First-principles data

## Ba2MgZrS5 (Cmc21)
r2SCAN+rVV10 results
elastic constant (C44): 27.3 GPa
elastic constant (C55): 31.1 GPa
elastic constant (C66): 32.8 GPa

## rhombohedral ordered W0.75Mo0.25 (R-3m)
r²SCAN results
elastic constant (C11): 507 GPa
elastic constant (C12): 203 GPa
elastic constant (C13): 216 GPa
elastic constant (C33): 497 GPa
elastic constant (C44): 162 GPa
elastic constant (C14): 16.4 GPa

## monoclinic Y2C2S (C2/c)
r²SCAN results
elastic constant (C44): 51.0 GPa
elastic constant (C55): 62.9 GPa
elastic constant (C66): 75.3 GPa
elastic constant (C15): 3.7 GPa
elastic constant (C25): -14.7 GPa
elastic constant (C35): 20.1 GPa

## GeO2 (Cc)
r²SCAN results
remark: elastically unstable
elastic constant (C46): -8.8 GPa

## orthorhombic AgScSe2 (P2_12_12_1)
r²SCAN results
elastic constant (C11): 87.6 GPa
elastic constant (C12): 43.0 GPa
elastic constant (C13): 49.4 GPa
elastic constant (C22): 92.2 GPa
elastic constant (C23): 57.6 GPa
elastic constant (C33): 105 GPa

## Cs3NpO2Cl4 (C2/c)
r2SCAN+rVV10 results
elastic constant (C46): 2.3 GPa

## monoclinic SrVO3 (P2_1/m)
r2SCAN+U results
elastic constant (C46): -0.5 GPa

## orthorhombic CsSr2Cl5 (Immm)
r2SCAN+rVV10 results
elastic constant (C44): 13.7 GPa
elastic constant (C55): 12.1 GPa
elastic constant (C66): 8.2 GPa

## orthorhombic La5Pt4Au (Immm)
r²SCAN results
elastic constant (C11): 113 GPa
elastic constant (C12): 43.8 GPa
elastic constant (C13): 69.4 GPa
elastic constant (C22): 135 GPa
elastic constant (C23): 43.7 GPa
elastic constant (C33): 111 GPa

## AsP2 (C2/m)
r2SCAN+rVV10 results
elastic constant (C44): 20.5 GPa
elastic constant (C55): 18.2 GPa
elastic constant (C66): 12.6 GPa
elastic constant (C15): -8.4 GPa
elastic constant (C25): 2.3 GPa
elastic constant (C35): -17.4 GPa

## orthorhombic Sc4InS2 (Cmcm)
r²SCAN results
elastic constant (C11): 144 GPa
elastic constant (C12): 69.4 GPa
elastic constant (C13): 46.9 GPa
elastic constant (C22): 120 GPa
elastic constant (C23): 65.5 GPa
elastic constant (C33): 150 GPa

## YPdB4 (I4/mmm)
r²SCAN results
elastic constant (C11): 374 GPa
elastic constant (C12): 104 GPa
elastic constant (C13): 81.1 GPa
elastic constant (C33): 440 GPa
elastic constant (C44): 89.1 GPa
elastic constant (C66): 114 GPa